DFT results

MnO3Rb2 (Cmcm, No. 63) by r2SCAN+U -> rms vibrational amplitude of Rb in the a direction at 298 K 0.124 Å, rms displacement of Rb along the b axis at 298 K 0.119 Å, root-mean-square displacement of rubidium along the c axis at 298 K 0.133 Å, rms vibrational amplitude of Mn in the a direction at 298 K 0.086 Å, rms displacement of Mn along the b axis at 298 K 0.082 Å, root-mean-square displacement of manganese along the c axis at 298 K 0.070 Å
BPd2 (Pnnm, No. 58) by r²SCAN -> rms vibrational amplitude of Pd in the a direction at 298 K 0.081 Å, rms displacement of Pd along the b axis at 298 K 0.086 Å, root-mean-square displacement of palladium along the c axis at 298 K 0.074 Å, rms vibrational amplitude of B in the a direction at 298 K 0.092 Å, rms displacement of B along the b axis at 298 K 0.086 Å, root-mean-square displacement of boron along the c axis at 298 K 0.076 Å
SrLa2HfO6 (R3) by r²SCAN -> root-mean-square displacement of oxygen along the c axis at 298 K 0.102 Å, u_rms,⊥c(O, 298 K) 0.090 Å
IMgNZn (Pnma, No. 62) by r²SCAN -> rms vibrational amplitude of Mg in the a direction at 298 K 0.097 Å, rms displacement of Mg along the b axis at 298 K 0.145 Å, root-mean-square displacement of magnesium along the c axis at 298 K 0.110 Å, rms vibrational amplitude of Zn in the a direction at 298 K 0.122 Å, rms displacement of Zn along the b axis at 298 K 0.096 Å, root-mean-square displacement of zinc along the c axis at 298 K 0.115 Å
B11 CuTi by r²SCAN -> root-mean-square displacement of titanium along the c axis at 298 K 0.069 Å, u_rms,⊥c(Ti, 298 K) 0.070 Å, root-mean-square displacement of copper along the c axis at 298 K 0.078 Å, u_rms,⊥c(Cu, 298 K) 0.090 Å
SV3 (I-42m, No. 121) by r²SCAN -> root-mean-square displacement of vanadium along the c axis at 298 K 0.063 Å, u_rms,⊥c(V, 298 K) 0.065 Å, root-mean-square displacement of sulfur along the c axis at 298 K 0.063 Å, u_rms,⊥c(S, 298 K) 0.072 Å
Bi3ScS6 (R-3) by r2SCAN+rVV10 -> root-mean-square displacement of bismuth along the c axis at 298 K 0.112 Å, u_rms,⊥c(Bi, 298 K) 0.125 Å, root-mean-square displacement of scandium along the c axis at 298 K 0.109 Å, u_rms,⊥c(Sc, 298 K) 0.109 Å, root-mean-square displacement of sulfur along the c axis at 298 K 0.125 Å, u_rms,⊥c(S, 298 K) 0.118 Å
Bi2BrLuO4 (P4/mmm, No. 123) by r²SCAN -> root-mean-square displacement of bromine along the c axis at 298 K 0.129 Å, u_rms,⊥c(Br, 298 K) 0.114 Å
GaN5Sr6 (P63/mcm, No. 193) by r²SCAN -> root-mean-square displacement of strontium along the c axis at 298 K 0.095 Å, u_rms,⊥c(Sr, 298 K) 0.095 Å, root-mean-square displacement of gallium along the c axis at 298 K 0.088 Å, u_rms,⊥c(Ga, 298 K) 0.074 Å, root-mean-square displacement of nitrogen along the c axis at 298 K 0.116 Å, u_rms,⊥c(N, 298 K) 0.097 Å
BaRhSbO6 (P312) by r²SCAN -> root-mean-square displacement of barium along the c axis at 298 K 0.082 Å, u_rms,⊥c(Ba, 298 K) 0.107 Å, root-mean-square displacement of rhodium along the c axis at 298 K 0.082 Å, u_rms,⊥c(Rh, 298 K) 0.069 Å, root-mean-square displacement of antimony along the c axis at 298 K 0.088 Å, u_rms,⊥c(Sb, 298 K) 0.069 Å
Ti2Pt2AlSb (I-42d) by r²SCAN -> root-mean-square displacement of antimony along the c axis at 298 K 0.067 Å, u_rms,⊥c(Sb, 298 K) 0.066 Å
BIn2O12P3 (P63/m, No. 176) by r²SCAN -> root-mean-square displacement of oxygen along the c axis at 298 K 0.117 Å, u_rms,⊥c(O, 298 K) 0.098 Å
D019 Fe3Sn (P63/mmc) by r²SCAN -> root-mean-square displacement of iron along the c axis at 298 K 0.080 Å, u_rms,⊥c(Fe, 298 K) 0.095 Å, root-mean-square displacement of tin along the c axis at 298 K 0.084 Å, u_rms,⊥c(Sn, 298 K) 0.072 Å
FeIn2O4 (I41/amd, No. 141) by r2SCAN+U -> root-mean-square displacement of iron along the c axis at 298 K 0.072 Å, u_rms,⊥c(Fe, 298 K) 0.097 Å, root-mean-square displacement of indium along the c axis at 298 K 0.069 Å, u_rms,⊥c(In, 298 K) 0.071 Å, root-mean-square displacement of oxygen along the c axis at 298 K 0.076 Å, u_rms,⊥c(O, 298 K) 0.078 Å
Ba2C2F3GdO6 (Pbcn, No. 60) by r²SCAN -> rms vibrational amplitude of C in the a direction at 298 K 0.088 Å, rms displacement of C along the b axis at 298 K 0.091 Å, root-mean-square displacement of carbon along the c axis at 298 K 0.089 Å, rms vibrational amplitude of O in the a direction at 298 K 0.106 Å, rms displacement of O along the b axis at 298 K 0.121 Å, root-mean-square displacement of oxygen along the c axis at 298 K 0.103 Å
As2O5Pb2 (P21/c, No. 14) by r²SCAN -> rms vibrational amplitude of O in the a direction at 298 K 0.132 Å, rms displacement of O along the b axis at 298 K 0.131 Å, root-mean-square displacement of oxygen along the c axis at 298 K 0.131 Å
defect chalcopyrite zinc gallium selenide (I-4, No. 82) by r²SCAN -> root-mean-square displacement of zinc along the c axis at 298 K 0.115 Å, u_rms,⊥c(Zn, 298 K) 0.110 Å, root-mean-square displacement of gallium along the c axis at 298 K 0.096 Å, u_rms,⊥c(Ga, 298 K) 0.101 Å, root-mean-square displacement of selenium along the c axis at 298 K 0.098 Å, u_rms,⊥c(Se, 298 K) 0.098 Å
As2Ba2Zn (Cmc21, No. 36) by r2SCAN+rVV10 -> rms vibrational amplitude of Ba in the a direction at 298 K 0.102 Å, rms displacement of Ba along the b axis at 298 K 0.117 Å, root-mean-square displacement of barium along the c axis at 298 K 0.124 Å, rms vibrational amplitude of Zn in the a direction at 298 K 0.102 Å, rms displacement of Zn along the b axis at 298 K 0.133 Å, root-mean-square displacement of zinc along the c axis at 298 K 0.124 Å
double perovskite IrNaNd2O6 by r²SCAN -> rms vibrational amplitude of Na in the a direction at 298 K 0.091 Å, rms displacement of Na along the b axis at 298 K 0.085 Å, root-mean-square displacement of sodium along the c axis at 298 K 0.082 Å, rms vibrational amplitude of Nd in the a direction at 298 K 0.083 Å, rms displacement of Nd along the b axis at 298 K 0.071 Å, root-mean-square displacement of neodymium along the c axis at 298 K 0.079 Å
MgO3V (Cmcm, No. 63) by r2SCAN+U -> rms vibrational amplitude of Mg in the a direction at 298 K 0.077 Å, rms displacement of Mg along the b axis at 298 K 0.085 Å, root-mean-square displacement of magnesium along the c axis at 298 K 0.079 Å, rms vibrational amplitude of V in the a direction at 298 K 0.071 Å, rms displacement of V along the b axis at 298 K 0.079 Å, root-mean-square displacement of vanadium along the c axis at 298 K 0.069 Å
cesium tetrachlorocobaltate (Cs2CoCl4) (Pnma, No. 62) by r2SCAN+U+rVV10 -> rms vibrational amplitude of Cl in the a direction at 298 K 0.177 Å, rms displacement of Cl along the b axis at 298 K 0.198 Å, root-mean-square displacement of chlorine along the c axis at 298 K 0.210 Å
La2O6TiV (P21/c, No. 14) by r2SCAN+U -> rms vibrational amplitude of La in the a direction at 298 K 0.074 Å, rms displacement of La along the b axis at 298 K 0.076 Å, root-mean-square displacement of lanthanum along the c axis at 298 K 0.073 Å, rms vibrational amplitude of Ti in the a direction at 298 K 0.061 Å, rms displacement of Ti along the b axis at 298 K 0.063 Å, root-mean-square displacement of titanium along the c axis at 298 K 0.060 Å
ordered In0.5Al0.5O (R-3m, No. 166) by r²SCAN -> root-mean-square displacement of indium along the c axis at 298 K 0.073 Å, u_rms,⊥c(In, 298 K) 0.072 Å, root-mean-square displacement of aluminum along the c axis at 298 K 0.063 Å, u_rms,⊥c(Al, 298 K) 0.057 Å, root-mean-square displacement of oxygen along the c axis at 298 K 0.062 Å, u_rms,⊥c(O, 298 K) 0.064 Å
zinc metagermanate (ZnGeO3) (Pnma, No. 62) by r²SCAN -> rms vibrational amplitude of O in the a direction at 298 K 0.072 Å, rms displacement of O along the b axis at 298 K 0.075 Å, root-mean-square displacement of oxygen along the c axis at 298 K 0.069 Å